crystal, space group, case, functional, remark, result
AuGeTe4, C2/m, +1.2% biaxial strain in the (010) plane, DFT-PBEsol, -, density of states within about 0.2 eV of the Fermi energy 0.536 states/eV per atom; strain energy 2.132 meV atom⁻¹; avg. in-plane stress (+ = tension) 1.069 GPa
cobalt nickel phosphide (CoNiP), No. 129, -, WC, "doubtful: the average over energy may be far from the value at the Fermi level itself, and can even change the other way", density of states within about 0.4 eV of the Fermi energy 0.363 states/eV per atom
strontium hexafluoroplumbate (SrPbF₆), No. 149, with the lattice vectors of SrSnF₆, DFT-r2SCAN, -, mean nearest-neighbour (NN) spacing 2.108 Å; avg. NN distance at the Pb site (6 neighbors) 2.066 Å
lanthanum yttrium selenide (La₃YSe₈), No. 8, -, WC, doubtful: it includes the strain energy of another functional's geometry, ΔH_f -1.7 eV per atom
gallium antimonide (GaSb), -, (111) in-plane biaxial strain of +2.4%, DFT (LDA), -, volume 29 Å3/atom
MnSe, I-4m2, -, LDA+U, -, ω_max(Γ) of the simulation cell 224.3 1/cm; max. atomic spin moment m_s 4.436 Bohr magnetons
AlGa₃P₃Sb, No. 160, -, HISS+SOC, -, calculated minimum direct band gap 0.786 eV; hole eff. mass (directional harmonic avg.) 0.251 m₀
HgAg₂GeTe₄, No. 82, (001) in-plane biaxial strain of -0.75%, SG4, -, calculated E_gap 0.0 eV